DFT results

We ran DFT (PBEsol) on the band of the symmetric Mo-Cl stretch of Cl bonded to Mo (mixed with the skeletal bend at Mo bonded to two Cl, N and two O; one mode per cell) at the reacting site after the step O-MoOCl3* + NH3 → O-MoOCl2(NH2)* + HCl (earlier: MoOCl4 binds at O-H and loses Cl as HCl) on (101)-oriented alpha-cristobalite SiO2 with 4.9 Q3 Si-OH surface sites per nm² (in-plane cell area of 1.6 nm²) (remark: such values missed their lab check in r2SCAN+rVV10; the product may have lower forms; less sure, as it couples to atoms that were held) and found that its harmonic wavenumber is 344 cm-1.